Task: estimate the WC result for ordered CuTe0.5S0.5 (No. 4).
Answer: theoretical band gap 0.00 eV

Task: estimate the GGA-PBEsol result for Cu2OCl2 (Fddd).
Answer: DOS within ~0.4 eV of EF 0.682 states/eV per atom

Task: estimate the PET-OMat-S+D3(BJ) (machine-learned potential) result for Rb2LiCrBr6 (No. 164).
Answer: frequency of the lowest Γ-point optical mode (negative values denote imaginary frequencies) 25.65 cm^-1

Task: estimate the GGA-PBEsol result for Y2GaAu (No. 38).
Answer: DOS within ~0.4 eV of EF 0.794 states/eV per atom

Task: estimate the LDA result for HfTi2C (No. 65).
Answer: theoretical band gap 0.00 eV

Q: What does r2SCAN+D3(BJ)+SOC give for In5Al2NP6 (No. 1)?
A: The theoretical largest energy gap near the Fermi level is 0.698 eV and the theoretical E_LUMO − E_HOMO is 0.698 eV.

Task: estimate the HSE12s result for the (10-10) surface of ScCoGe (P-62m) (16.5 Å film).
Answer: theoretical band gap 0.00 eV

Q: What does MACE-MPA-0 (machine-learned potential) give for FeCo4Ni3 (No. 160)?
A: The V/N is 11.1 Å3/atom.

Q: What does r²SCAN give for an As-for-S substitution (next to 2 Hg and 2 Zn) in MgHg3Zn2S6 (No. 8) (substitution level 1/18)?
A: The total magnetization of the cell is 0.999 μB and the largest atomic spin magnetic moment is 0.205 μB.

Task: estimate the HSE result for a neutral Mg vacancy in MgScPd6 (P4/mmm) (32-atom cell).
Answer: DOS within ~0.4 eV of EF 0.592 states/eV per atom

Q: What does GGA-PBEsol give for SrPb3V2O8 (Amm2)?
A: The DOS within ~0.4 eV of EF is 0.282 states/eV per atom, the spin polarization ratio near the Fermi energy is 77.16 % and the largest atomic spin magnetic moment is 0.666 μB.

Q: What does r²SCAN give for ZrMn6AlIn4Sn (No. 187)?
A: The enthalpy of formation is -0.13 eV per atom.

Q: What does LDA (VWN) give for Ti3Nb3GeSi2 (No. 189)?
A: The DOS within ~0.4 eV of EF is 0.785 states/eV per atom.

Task: estimate the HSEsol result for the (001) surface of TiNbSi4 (C2/m) (14.3 Å film).
Answer: workfunction 4.45 eV

Task: estimate the r²SCAN result for NdSBr (No. 14) (remark: doubtful: it includes the strain energy of another functional's geometry).
Answer: enthalpy of formation -2.40 eV per atom

Task: estimate the HSE06+D3 result for an isolated sheet of ordered MoS1.25Se0.5Te0.25 (No. 6) (2-layer stack).
Answer: cleavage energy 0.37 J m-2